Simulation summary

Q: What does r2SCAN+rVV10 on rescaled rev-vdW-DF2 geometries give for copper replacing one host atom in the outermost plane of the molybdenum (111) surface (remark: the same calculation in rev-vdW-DF2 missed its lab check on pure metals; reference state: run without spin, though it may be magnetic)?
A: The energy change on moving the impurity to this site from an equivalent site 5.2 Å below the surface is -1.64 eV.

Task: estimate the PBEsol on r2SCAN geometries result for Pb on Ru's site at the top of the slip by 1/3[-12-10] on (10-10) in Ru [P63/mmc] (remark: not checked against measurements).
Answer: segregation energy at the site closest to the fault plane (negative = bound) -0.969 eV

Q: What does HSE06 on r2SCAN geometries give for Ca on Ga's site at the extrinsic stacking fault on (0001) in GaN [P63mc] (charge -1) (remark: not checked against measurements)?
A: The dopant segregation energy at the site closest to the fault plane, taken from the side of the polar fault with the lower dopant energy, negative values meaning segregation is favored is 0.356 eV and the minimum segregation energy over sites near the planar fault, for the side of the polar fault on which the defect has the lower energy, negative if bound to the fault is 0.150 eV.

Q: What does HSE06 on r2SCAN geometries give for substitutional Sb on the Si site at the (111) extrinsic stacking fault in SiC (silicon carbide) [F-43m, no. 216] (charge state +1) (remark: not checked against measurements)?
A: The dopant segregation energy at the site closest to the fault plane, taken from the side of the polar fault with the lower dopant energy, negative values meaning segregation is favored is 0.166 eV and the minimum segregation energy over sites near the planar fault, for the side of the polar fault on which the defect has the lower energy, negative if bound to the fault is 0.030 eV.

Q: What does RPBE on r2SCAN geometries give for Ga on Cu's site at the top of the slip by 1/6[11-2] on (111) in Cu [Fm-3m] (remark: not checked against measurements)?
A: The segregation energy at the site closest to the fault plane (negative = bound) is -0.043 eV.

Q: What does PBEsol on rescaled r2SCAN geometries (VASP) give for Sb substituting for P at the (110) antiphase boundary in GaP (gallium phosphide) [F-43m, no. 216] (after shear displacement parallel to the boundary plane, starting from the ideal structure, defect charge q = 0) (remark: not checked against measurements; the reference site may not be converged)?
A: The segregation energy at the site closest to the fault plane (negative = bound) is -0.157 eV.

Q: What does PBEsol on r2SCAN geometries give for substitutional Fe solute on the Al site at the (0001) deformation fault (I2) in AlN (aluminum nitride) [P63mc, no. 186] (charge state 0) (remark: not checked against measurements)?
A: The segregation energy at the site closest to the fault plane (negative = bound) is -0.130 eV.

Q: What does rev-vdW-DF2 give for Cu in place of one Ni atom 0.7 Å below the Ni-terminated δ-Ni2Si(100) surface (axes b < a < c) (remark: this method missed its lab check on pure metals)?
A: The energy change on moving the impurity to this site from an equivalent site 3.8 Å below the surface is -0.41 eV.